Simulation summary

r²SCAN on r²SCAN+rVV10 geometries run on non-crystalline Si4O5N2, one CO molecule (remark: not checked against measurements; a learned potential made the glass; for the intact gas, which may also react with the glass; in some cells a lower site may be missing) finished: activation energy for diffusion, from the most stable site to the top of the easiest path through the glass (median of 5 cells) = 1.89 eV